reaction Ru(PhEt)(chd)* → Ru(chd)* + PhEt* on Ru(0001) precovered with 5.0 H per nm², 1.59 nm² cell, PhEt: ethylbenzene, chd: 1,3-cyclohexadiene; harmonic transition-state theory on optB88-vdW//rev-vdW-DF2 (remark: the same calculation in rev-vdW-DF2 missed its lab check on clean surfaces' barriers; the search may have missed a lower arrangement of the layer; the path may rise further; any barrier to entering the layer is left out; only an estimate, as no saddle converged; may be too fast, as any rise to the separated fragments isn't counted); log10 γ (reaction probability per gas-phase collision with the surface, no blocking by the layer, 300 °C): 0.0
the reaction MoO2Cl2* → MoO2Cl* + Cl* on Mo(110) precovered with 10.7 O per nm², 1.12 nm² cell; harmonic transition-state theory on optB88-vdW//rev-vdW-DF2 (remark: the same calculation in rev-vdW-DF2 missed its lab check on clean surfaces' barriers; the layer has a lower arrangement that the search missed; the barrier may be far too high, as the path may not begin at the reactant's lowest pose; the layer rearranges into a higher form than its reference, and a lower one may exist; no saddle was found on the path; may be too fast, as any rise to the separated fragments isn't counted); log10 γ (reaction probability per gas-phase collision with the surface, no blocking by the layer, 300 °C): 0.0